{"formula": "N vacancy near the Si3N4/polar-Al0.25Ga0.75N interfaces", "case": "1.4 Å inside the a-Si3N4 layer, measured from interface 2 with the N-face (000-1) of Al0.25Ga0.75N, site bonded to 3 Si atoms", "xc": "HSE06", "remark": "one site in one model; not converged with the cell's size; this method missed its lab check", "ε(+1/-1) − E_VBM, Al0.25Ga0.75N [eV]": 2.97, "trap depth below the Al0.25Ga0.75N conduction band edge, +1/-1 transition [eV]": 0.75, "trap energy ET − EV for the +1/-1 transition, with respect to the a-Si3N4 valence band [eV]": 2.42, "energy from the +1/-1 transition level up to the amorphous Si3N4 CBM [eV]": 2.02}
{"formula": "O vacancy close to the Al0.25Ga0.75N(0001)/Al2O3 interface", "case": "a-Al2O3/Al0.25Ga0.75N(000-1) N-face, interface 2, 1.1 Å into the a-Al2O3", "xc": "HISS", "remark": "one site in one model; a metastable level in HSE06; a nearby site is lower; a lower state of another sort isn't counted; the defect moves or rebonds away from this site; a lower structure may be missing; the same calculation in HSE06 missed its lab check", "ε(+2/+1) − E_VBM, Al0.25Ga0.75N [eV]": 2.30}